Simulation summary

| Formula | Symmetry | Method | Mean atomic volume [A^3/atom] |
|---|---|---|---|
| CrV$_3$ | C2/m | r2SCAN | 13 |
| PbClBr | Pnma | PBEsol | 27 |
| BaMnP$_2$Ru | I$\bar{4}$m2 | SevenNet-l3i5 (machine-learned potential) | 20 |
| Pb3SeSTe | C2/c | PBEsol | 29 |
| PdCrO4 | I41md | PBEsol | 10 |
| Rh$_3$Ti$_4$W | P4/mmm | PBEsol | 15 |
| AuC$_4$Nb$_8$Sn$_3$ | Imm2 | PET-OMat-S (machine-learned potential) | 16 |
| TaPtCuZn | F-43m | r2SCAN | 15 |